Computed values

When Mg at the coincidence interface of Rh(111) with N-terminated TiN(111) (most stable site, one solute atom per 1.00 nm², matched at 16:13 surface cells, rotated by 13.9°, TiN strained by -0.4% and -0.4%) is calculated with r2SCAN (remark: an idealized interface, with no sites tried inside the TiN), the d_min(Mg-N) at the Mg solute is 2.14 angstrom, the d_min(Mg-Rh) at the Mg solute is 2.62 angstrom, the Bader charge of solute Mg is 1.67 e and the V_Vor(Mg solute) is 12.8 Å3.